Calculated properties

B-doped ferromagnetic Ni(100) (one Ni site substituted, 1.7 Å below the surface); BEEF-vdW on rescaled rev-vdW-DF2 geometries (remark: the same calculation in rev-vdW-DF2 missed its lab check on pure metals); B-for-Ni substitutional energy with μ(B) = E(BH3, gas) − (3/2)E(H2, gas) and μ(Ni) = E(FM bulk Ni) per atom -0.48 eV; E_seg (vs. equivalent site 5.2 Å deep, negative when this site is preferred) -0.37 eV
Ru substituting for one Ta atom at a depth of 3.3 Å in Si-terminated TaSi2(10-12); BEEF-vdW on rescaled rev-vdW-DF2 geometries (remark: the same calculation in rev-vdW-DF2 missed its lab check on pure metals); substitutional energy of Ru at the Ta site (μ_Ru and μ_Ta from the pure solids) 0.39 eV; E_seg (vs. equivalent site 4.2 Å deep, negative when this site is preferred) -0.26 eV
Mg_Rh in the outermost atomic layer of Rh(110); r2SCAN+rVV10 on rescaled rev-vdW-DF2 geometries (remark: the same calculation in rev-vdW-DF2 missed its lab check on pure metals); substitutional energy of Mg at the Rh site (μ_Mg and μ_Rh from the pure solids) -1.94 eV; E_seg (vs. equivalent site 5.2 Å deep, negative when this site is preferred) -1.11 eV
Si-terminated Mo3Si(110) slab with one S atom substituted for Si in its uppermost atomic plane; r2SCAN+rVV10 on rescaled rev-vdW-DF2 geometries (remark: the same calculation in rev-vdW-DF2 missed its lab check on pure metals); substitution energy of S for Si (S referenced to gas-phase H2S minus H2, Si to solid Si) -0.98 eV; E_seg (vs. equivalent site 3.2 Å deep, negative when this site is preferred) -3.43 eV
substitutional Rh at a site 2.1 Å below the Mo(110) surface; BEEF-vdW on rescaled rev-vdW-DF2 geometries (remark: the same calculation in rev-vdW-DF2 missed its lab check on pure metals); substitutional energy of Rh at the Mo site (μ_Rh and μ_Mo from the pure solids) 0.55 eV; E_seg (vs. equivalent site 4.4 Å deep, negative when this site is preferred) 0.01 eV
tantalum incorporated at one Si lattice site 4.5 Å beneath the CoSi2(111) surface (Si-terminated); BEEF-vdW on rescaled rev-vdW-DF2 geometries (remark: the same calculation in rev-vdW-DF2 missed its lab check on pure metals; the thin clean slab is slightly more stable with its upper planes slid); substitutional energy of Ta at the Si site (μ_Ta and μ_Si from the pure solids) 0.59 eV; E_seg (vs. equivalent site 6.1 Å deep, negative when this site is preferred) 0.02 eV
Sc-terminated ScSi(010) slab with one W atom substituted for Sc in its uppermost atomic plane, axes c < a < b; BEEF-vdW on rescaled rev-vdW-DF2 geometries (remark: the same calculation in rev-vdW-DF2 missed its lab check on pure metals); substitutional energy of W at the Sc site (μ_W and μ_Sc from the pure solids) 2.46 eV
RhAl(110) slab with one As atom substituted at the Rh site 0.2 Å below its Al/Rh-terminated surface, As shifts off the site during geometry optimization; RPBE on rescaled rev-vdW-DF2 geometries (remark: the same calculation in rev-vdW-DF2 missed its lab check on pure metals); ΔE_sub (As from AsH3(g) − 3/2 H2(g), Rh to Rh(s)) 1.01 eV; E_seg (vs. equivalent site 4.3 Å deep, negative when this site is preferred) -2.42 eV
tin in place of an ruthenium atom in amorphous Ru37Ta37N26, mean of the per-site values; RPBE on r2SCAN geometries (remark: not checked against measurements; a learned potential made the glass; only 2 sites gave a value); substitution energy relative to bulk Sn and bulk Ru 0.56 eV
F_Cu in the outermost atomic layer of Cu(111), F shifts off the site during geometry optimization; RPBE on rescaled rev-vdW-DF2 geometries (remark: the same calculation in rev-vdW-DF2 missed its lab check on pure metals); E_f(F_Cu) vs. HF(g) − 0.5 H2(g) and solid Cu 0.42 eV; E_seg (vs. equivalent site 4.1 Å deep, negative when this site is preferred) -1.63 eV
Sn in place of one Al atom in the top plane of the Al-terminated RuAl(100) surface; RPBE on rescaled rev-vdW-DF2 geometries (remark: the same calculation in rev-vdW-DF2 missed its lab check on pure metals); substitution energy referenced to solid α-Sn and solid Al 0.50 eV; E_seg (vs. equivalent site 5.8 Å deep, negative when this site is preferred) -0.93 eV
Ni/Si-terminated NiSi(010) with one Ni atom 3.3 Å below the surface replaced by Cu, c > a > b cell setting; RPBE on rescaled rev-vdW-DF2 geometries (remark: the same calculation in rev-vdW-DF2 missed its lab check on pure metals); energy to replace one nickel atom with copper, using solid copper and ferromagnetic solid nickel as reservoirs 1.24 eV; E_seg (vs. equivalent site 5.0 Å deep, negative when this site is preferred) -0.02 eV
single I-for-Ti substitution 4.6 Å deep in the Si/Ti-terminated C54-TiSi2(131) slab, axes chosen so that a < b < c; RPBE on rescaled rev-vdW-DF2 geometries (remark: the same calculation in rev-vdW-DF2 missed its lab check on pure metals; metastable, as a structure with a displaced host atom lies lower); E_f(I_Ti) vs. HI(g) − 0.5 H2(g) and solid Ti 6.70 eV
Al-terminated γ-TiAl(110) with one Ti atom replaced by C at a depth of 1.3 Å, indices with respect to the four-atom unit cell, C leaves the site during geometry optimization; r2SCAN+rVV10 on rescaled rev-vdW-DF2 geometries (remark: the same calculation in rev-vdW-DF2 missed its lab check on pure metals; the slab may have a lower magnetic state; metastable, as a structure with a displaced host atom lies lower); energy cost of replacing one titanium atom by carbon, relative to gaseous CH4 less 2 H2 and to solid titanium 3.16 eV; E_seg (vs. equivalent site 4.2 Å deep, negative when this site is preferred) 0.33 eV
Si-terminated NiSi2(111) slab with one Ru atom substituted for Si in its uppermost atomic plane, Ru shifts off the site during geometry optimization; RPBE on rescaled rev-vdW-DF2 geometries (remark: the same calculation in rev-vdW-DF2 missed its lab check on pure metals); substitutional energy of Ru at the Si site (μ_Ru and μ_Si from the pure solids) -0.07 eV; E_seg (vs. equivalent site 4.6 Å deep, negative when this site is preferred) -0.11 eV
Zn occupying a single Si vacancy 2.6 Å below the MnP-type RhSi(011) surface with Si termination, c > a > b cell setting; RPBE on rescaled rev-vdW-DF2 geometries (remark: the same calculation in rev-vdW-DF2 missed its lab check on pure metals); substitutional energy of Zn at the Si site (μ_Zn and μ_Si from the pure solids) 1.49 eV; E_seg (vs. equivalent site 4.2 Å deep, negative when this site is preferred) -0.02 eV
F in place of one W atom in the top plane of the W(110) surface, F relaxes off the site; rev-vdW-DF2 (remark: this method missed its lab check on pure metals; metastable, as the impurity lies lower away from the site); E_f(F_W) vs. HF(g) − 0.5 H2(g) and solid W 0.12 eV; E_seg (vs. equivalent site 4.4 Å deep, negative when this site is preferred) -4.50 eV
I substituting for one Nb atom at a depth of 1.2 Å in Si-terminated NbSi2(10-12), I shifts off the site during geometry optimization; BEEF-vdW on rescaled rev-vdW-DF2 geometries (remark: the same calculation in rev-vdW-DF2 missed its lab check on pure metals; a host atom moved far off its site); E_f(I_Nb) vs. HI(g) − 0.5 H2(g) and solid Nb 1.27 eV
Sb_Ru in the outermost atomic layer of Ru(10-10); BEEF-vdW on rescaled rev-vdW-DF2 geometries (remark: the same calculation in rev-vdW-DF2 missed its lab check on pure metals); ΔE_sub (Sb from SbH3(g) − 3/2 H2(g), Ru to Ru(s)) -3.21 eV; E_seg (vs. equivalent site 4.6 Å deep, negative when this site is preferred) -2.73 eV
Ag_Ta in the outermost atomic layer of Ta(110); RPBE on rescaled rev-vdW-DF2 geometries (remark: the same calculation in rev-vdW-DF2 missed its lab check on pure metals); substitutional energy of Ag at the Ta site (μ_Ag and μ_Ta from the pure solids) -0.03 eV; E_seg (vs. equivalent site 4.6 Å deep, negative when this site is preferred) -0.81 eV
Mn in place of one Ir atom in the top plane of the stepped Ir(211) surface; rev-vdW-DF2 (remark: this method missed its lab check on pure metals); Mn-for-Ir replacement energy relative to a single Mn atom in vacuum and solid Ir -4.81 eV; E_seg (vs. equivalent site 4.6 Å deep, negative when this site is preferred) -0.37 eV
Mo/Si-terminated tetragonal MoSi2(110) with one Mo atom at 0.1 Å depth replaced by Ga; RPBE on rescaled rev-vdW-DF2 geometries (remark: the same calculation in rev-vdW-DF2 missed its lab check on pure metals); ΔE_sub (Ga from GaH3(g) − 3/2 H2(g), Mo to Mo(s)) -0.02 eV; E_seg (vs. equivalent site 4.6 Å deep, negative when this site is preferred) -2.96 eV
rhodium in place of an tungsten atom in amorphous Ta40W35Si25, mean of the per-site values; DFT (r2SCAN) (remark: not checked against measurements; a learned potential made the glass; only 2 sites gave a value); substitution energy relative to bulk Rh and bulk W -1.16 eV
Ta in place of one Al atom in the top plane of the Al/Ir-terminated IrAl(110) surface; rev-vdW-DF2 (remark: this method missed its lab check on pure metals); substitutional energy of Ta at the Al site (μ_Ta and μ_Al from the pure solids) 0.81 eV; E_seg (vs. equivalent site 4.4 Å deep, negative when this site is preferred) -0.49 eV